Simulation summary

Formula, Space group, Method, Remark, Result
InSb₃Se₆, "P2₁/m, No. 11", HSE06 hybrid DFT, -, "calculated smallest direct band-gap energy E_g,dir 0.64 eV; calculated band gap with SOC 0.60 eV"
κ-Ga₂O₃, -, r2SCAN meta-GGA, no self-trapped carrier was found, E_ST (electron) 0.00 eV